{"formula": "LaMn3Ge2(10-10) surface", "sg": "P63/mmc", "case": "thickness t = 10.5 Å", "xc": "HSE06", "magnetic moment [μB/atom]": 1.9}
{"formula": "Pd5Au4Bi(110) surface", "sg": "P4/mmm", "case": "thickness t = 9.5 Å", "xc": "MS-B86bl", "work function Φ [eV]": 4.8}
{"formula": "Pt2Ag3", "sg": "R-3m", "case": "(10-11) surface, 7.2 Å film", "xc": "PBEsol", "surface energy per unit area [J/m^2]": 1.6}
{"formula": "TeSe5(100) surface", "sg": "C2", "case": "thickness t = 5.3 Å", "xc": "r2SCAN", "ionization energy [eV]": 6.0}
{"formula": "Lu2Zr2O7", "sg": "C2/m", "xc": "PBEsol", "wavenumber of the lowest-lying optical phonon at the Brillouin zone centre (negative if imaginary) [cm^-1]": 59.81}
{"formula": "Ti3Pd5", "sg": "P4/mmm", "case": "V substituting for Pd (next to 5 Pd and 5 Ti), 1 in 20", "xc": "r2SCAN", "N(E) within ~0.4 eV of E_F [states/eV per atom]": 0.650, "spin polarization P close to the Fermi level [%]": 3.60, "net spin magnetization integrated over the cell [Bohr magnetons]": 4.117, "maximum local spin moment [Bohr magnetons]": 2.283}
{"formula": "Fe2Co3Ga", "sg": "C2/m", "xc": "r2SCAN", "density ρ [g/cc]": 8.544, "nearest-neighbor distance averaged over all atoms [Å]": 2.435, "length of lattice vector a [Å]": 8.542, "b lattice parameter [Å]": 3.999, "c-axis length [Å]": 4.914, "conventional unit cell angle β [°]": 124.0}
{"formula": "SrCaCu2As2", "sg": "P-3m1", "case": "(11-20) surface, 8.3 Å film", "xc": "HSE06", "nearest-neighbor distance averaged over all atoms [Å]": 2.578, "z_max − z_min of the slab's atomic positions [Å]": 6.375, "closest atom–atom distance [Å]": 2.332}
{"formula": "FeCo2Ni2", "sg": "R3m", "case": "(11-20) surface, 4.9 Å film", "xc": "LDA", "magnetic moment [μB/atom]": 1.5}
{"formula": "Hf5TiN6", "sg": "R32", "case": "B_i^{0}, 48-atom simulation cell", "xc": "r2SCAN+SOC", "N(E) within ~0.4 eV of E_F [states/eV per atom]": 0.270}
{"formula": "Nb3V2CN4", "sg": "P3m1", "case": "Bi_Nb (site 1 of 3), substitution level 1/12", "xc": "PBEsol", "substitutional energy [eV]": 7.1}
{"formula": "MgRh2Ni(100) surface", "sg": "I-4m2", "case": "thickness t = 7.5 Å", "xc": "LDA", "work function Φ [eV]": 4.7}
{"formula": "CaRhSb2", "sg": "P4/nmm", "xc": "HSE12", "remark": "doubtful", "N(E) within ~0.2 eV of E_F [states/eV per atom]": 0.435}
{"formula": "Co2PdNi5", "sg": "R3m", "xc": "PBEsol", "length of lattice vector a [Å]": 2.510, "c-axis length [Å]": 48.56, "density ρ [g/cc]": 9.733, "nearest-neighbor distance averaged over all atoms [Å]": 2.443, "closest atom–atom distance [Å]": 2.411}
{"formula": "HfCo2BSi", "sg": "I4mm", "xc": "TM", "N(E) within ~0.4 eV of E_F [states/eV per atom]": 0.467}
{"formula": "TiMo3Te8", "sg": "Pmm2", "case": "Mo_Te^{0} (site 4 of 4), 24-atom simulation cell", "xc": "rVV10", "N(E) within ~0.4 eV of E_F [states/eV per atom]": 0.624}
{"formula": "stannite-type Cu2MnGeSe4", "case": "Se_Ge^{0}, 32-atom simulation cell", "xc": "HISS", "net spin magnetization integrated over the cell [Bohr magnetons]": 20, "maximum local spin moment [Bohr magnetons]": 4.551}
{"formula": "VMo2B2", "sg": "P4/mbm", "xc": "PET-OMAD-S (machine-learned potential)", "elastic modulus C44 [GPa]": 195.0, "ν (Hill average)": 0.232, "longitudinal wave velocity of the polycrystalline aggregate [km s⁻¹]": 7.906, "isotropic aggregate V_S [km s⁻¹]": 4.671, "Θ_D (elastic) [K]": 701.0}
{"formula": "ordered Sr0.5Ca0.5InAlTe2Se2", "sg": "P2", "xc": "PBEsol", "E_f [eV/atom]": -0.9}
{"formula": "LaYGeSe(11-20) surface", "sg": "R3m", "case": "thickness t = 6.3 Å", "xc": "PBEsol", "N(E) within ~0.2 eV of E_F [states/eV per atom]": 0.886}
{"formula": "AlB2N3", "sg": "P63/mcm", "case": "freestanding sheet, 3-layer", "xc": "N12", "ionization energy [eV]": 5.1}
{"formula": "La5AgPb3", "sg": "P63/mcm", "case": "Sr_La (14-fold site), substitution level 1/20", "xc": "HSE06", "N(E) within ~0.4 eV of E_F [states/eV per atom]": 0.694}
{"formula": "CdSnP2 chalcopyrite", "case": "Te_Cd, substitution level 1/8", "xc": "r2SCAN", "length of lattice vector a [Å]": 5.960, "c-axis length [Å]": 11.64, "average bond length at the dopant site (4 nearest neighbors) [Å]": 2.928, "relative change in volume per atom [%]": 1.167}
{"formula": "Rb2PdSe2", "sg": "Immm", "case": "neutral Rb vacancy, 35-atom cell, from the pure elements", "xc": "rev-vdW-DF2", "remark": "doubtful: it includes the strain energy of another functional's geometry", "defect formation energy [eV]": 2.5}